First-principles data

## HfO2(001) (monoclinic, clean surface), ordered monolayer of the phosphonic acid C2H7O3P (R-PO(OH)2 → RPO3H* + H*, R = ethyl, H* on a surface anion), 2.53 molecules/nm², 2 per cell
optB88-vdW on rev-vdW-DF2 geometries results
remark: not checked against measurements; protons moved, so the layer isn't quite the equation's product; includes a rearrangement of the surface
monolayer formation energy per molecule from the uncoated substrate and the vapor (negative values favorable): -4.06 eV

## low-density a-InGaZnO4 model with ρ = 4.75 g·cm⁻³, Zn atom (bonded to 4 O at 1.89 to 2.05 Å) (the higher in coupling of 2 such), defect-free, melt-quenched sample 5
LAK on r²SCAN geometries results
remark: such values missed their lab check; a learned potential made the glass
⁶⁷Zn quadrupole coupling C_Q (eQV_zz/h): 23.8 MHz

## amorphous MoO3 with 4.1 OH per nm² (a model of molybdenum's native oxide), reaction O-H* + Hf(NMe2)4 → O-Hf(NMe2)3* + HNMe2 (Hf(NMe2)4 = tetrakis(dimethylamido)hafnium) at a full inhibitor layer of aniline (bound by aniline + OH* → C6H6N* + H2O; 2.7 per nm²), 1.46 nm² cell, gas at 10 Pa
transition-state theory on rev-vdW-DF2//r²SCAN+rVV10 results
remark: not checked against measurements; a structure isn't fully relaxed; from a constrained structure, not a true saddle; its electronic state is in doubt; one patch of a glass that a learned potential made; with estimated vibrations
k_B T² d ln k/dT for the reaction from the adsorbed state at 250 °C: 1.23 eV
log10[k(250 °C)/s⁻¹] for the adsorbed precursor state reacting: 1.2
log k_b (base 10, backward reaction, s⁻¹) at 250 °C: -8.1
log10 of the reaction probability at 250 °C: -6.0

## hexagonal wurtzite BeO, cell relaxed to zero stress
LDA results
lattice parameter a: 2.665 Å
cell parameter c: 4.329 Å

## gas-phase reaction RhCp(CO)2 + NH3 → Rh(NH2)(CO)2 + CpH
r²SCAN-D4//PBE0-D3(BJ) results
remark: not checked against measurements
reaction enthalpy ΔH_r at T = 298 K: 173.0 kJ/mol

## amorphous Ga-Zn oxide (Ga:Zn = 1:5), Zn atom (bonded to 4 O; 2.51 Å from the defect) at an O vacancy holding two H (charge +2; as one H on metal and a hydroxyl; the missing O was bonded to 4 Zn; nearest metals Zn at 2.1 Å, Zn at 2.2 Å, Zn at 2.3 Å, Zn at 2.8 Å and Zn at 3.7 Å)
HSE06 on r²SCAN geometries results
remark: such values missed their lab check; a learned potential made the glass
⁶⁷Zn quadrupole coupling C_Q (eQV_zz/h): -36.1 MHz

## amorphous SiO2 with 4.1×10¹⁴ OH/cm², reaction [C2F3O2]* + HfCl4 → Cl* + [C2F3O2]HfCl3 at a full inhibitor layer of CF3COOH (bound by CF3COOH + OH* → C2O2F3* + H2O; 3.4 per nm²), 1.45 nm² surface unit cell, gas-phase pressure of 10 Pa
transition-state theory on r²SCAN+rVV10 results
remark: not checked against measurements; an unconfirmed saddle; one patch of a glass that a learned potential made; the slab has a lower form; with estimated vibrations
base-10 logarithm of the per-site net rate in s⁻¹ at 150 °C, assuming no competing reactions: -8.4
base-10 logarithm of the per-site net rate in s⁻¹ at 250 °C, assuming no competing reactions: -7.0
base-10 logarithm of the per-site net rate in s⁻¹ at 350 °C, assuming no competing reactions: -6.0

## splitting of AlH(CH3)2I* into AlH(CH3)I* and CH3* on the Al3Ti(110) surface with aluminum as the outermost layer
optB88-vdW//rev-vdW-DF2 results
remark: the same calculation in rev-vdW-DF2 missed its lab check; a bond is so stretched that an adsorbate may be little more than its pieces; only an estimate, as no saddle converged
forward barrier E_a,fwd, referenced to the adsorbed reactant: 0.26 eV

## ZrO2 (T phase, P42/nmc symmetry), +2% biaxial strain relative to the polar phase's (111) plane, lowest-energy orientation for this phase
LDA results
remark: the same calculation in r2SCAN+rVV10 missed its lab check
energy difference from the polar Pca2_1 film, E − E_film(Pca2_1): 10.3 meV per formula unit

## amorphous oxide with a metal composition of In:Ga:Zn = 3:1:1, O atom (neighbours In at 2.07 Å (which has 5 O), In at 2.11 Å (5 O), In at 2.12 Å (5 O)), melt-quench model no. 2, without defects, 1 eV smearing, energy calibration from the experimental ZnO peak position
LAK with a full core hole on r²SCAN geometries results
remark: not checked against measurements; a learned potential made the glass
σ_peak (O K-edge absorption, 1st of 3 peaks): 1.02 Mb
O K-edge absorption cross section at the 2nd of 3 peaks: 0.51 Mb
absolute height of the 3rd of 3 oxygen K-edge absorption peaks: 0.78 Mb

## Ga DB backed by three N atoms near the interface of Si3N4 with the polar faces of GaN, 0.6 Å into the GaN from interface 1, the Ga face, (0001), of GaN against Si3N4, total charge +1, reaction: Ga-H + H on an anion → bare Ga + H2
HSE06 results
remark: one path at one site in one model; not checked against measurements
forward activation energy: 1.37 eV
reverse barrier: 0.36 eV
reaction energy, ΔE: 1.00 eV

## bare Ru(0001) surface, reaction Ru(dmbd)(CO)3 → Ru(dmbd)(CO)2* + CO* (Ru(dmbd)(CO)3 = tricarbonyl(2,3-dimethylbutadiene)ruthenium) at a full inhibitor layer of pyridine (bound by pyridine → pyridine*; 2.5 per nm²), supercell area of 1.57 nm²
rev-vdW-DF2//r²SCAN+rVV10 results
remark: not checked against measurements; other bonds change too; the inhibitors move aside, over an unknown barrier; the top may be a constrained point on the way into the layer
TS energy relative to separated reactants: 1.19 eV